compound  symmetry  case  measured  functional  remark  result
hexagonal Co3 Cu3 Ni1 Zn1  P-6m2  4 GPa  -  PW91  -  magnetization M 0.6 μ_B/atom
MnFePtNi  Pmmm  -  -  DFT (PBE)  doubtful  ⟨vF⟩ 2.836 10⁵ m/s
tetragonal ordered Mg0.75Zn0.25O  P4/mmm  -3.6% axial strain in the [001] direction  -  DFT (PBE)  -  static relative permittivity 15
monoclinic Mo1 Re1 S4  Pm  (001) plane strained biaxially by +3%  -  PBE+D3(BJ)  -  volume per atom 18 Å^3/atom
hexagonal B1 Ba3 O3 P1  P63/mmc  +2% (0001) biaxial strain, out-of-plane dimension fixed  -  r2SCAN meta-GGA  without LO-TO splitting  highest Γ-point phonon frequency 1174 1/cm
hexagonal ordered Na0.5Li0.5S  P-6m2  -  -  DFT (PBE)  -  electron effective mass 0.54 m₀
Co2HfSi2  I4/mmm  +2.4% biaxial strain in the (001) plane, other dimensions held  -  LDA (VWN)  -  near-Fermi-level density of states (DOS, window half-width ≈ 0.2 eV) 0.613 states/eV per atom
orthorhombic ordered Mg0.5Cd0.5Se0.25Te0.75  Amm2  -  -  DFT (PBE)  -  first-shell Cd bond distance (max.) 2.858 Å
rock-salt ZnO  Fm-3m  -  a = 4.28 Å (NaCl type), density 6.91 g/cm³ (rock salt)  DFT (PBE)  -  a 4.338 Å; volumetric mass density 6.620 g/cm3; avg. NN distance rNN 2.169 Å; distance from oxygen to the closest atom in its first coordination shell 2.169 Å; first-shell O bond distance (max.) 2.169 Å
monoclinic ordered Sn0.875Ge0.125O  Cm  -  -  r2SCAN meta-GGA  -  theoretical band gap 1.6 eV
FePtPdNi  Pmmm  -  -  MACE-MPA-0 (machine-learned potential)  -  bulk modulus B 193 GPa
rhombohedral ordered Mg0.5Zn0.5Sn0.5Ge0.5O3  R3  4 GPa  -  DFT (PBEsol)  -  electron effective mass 0.26 m₀
monoclinic Ni1 Pt1 V1  C2/c  (001) plane strained biaxially by -1.2%  -  DFT (PBEsol)  -  first-shell Pt bond distance (max.) 2.692 Å; out-of-plane strain normal to (001) 0.773 %
NbTi3Si3Ge  Pm  -  -  PW91  -  near-Fermi-level density of states (DOS, window half-width ≈ 0.2 eV) 0.584 states/eV per atom
tetragonal Al1 Sn3  P4/mmm  with the lattice vectors of In3Al  -  DFT (PBE)  doubtful  ⟨vF⟩ 10.17 10⁵ m/s
orthorhombic O5 Sb1 Ta1  Amm2  -  -  revPBE  -  configurational energy (Cmcm ordering taken as zero) 32.43 meV/atom